First-principles data

Crystal  Case  Theory  Remark  r_min(Pt–Sb), charge state q = +1 [Å]
zincblende indium antimonide  Pt interstitial  HSE  this charge state isn't settled  2.71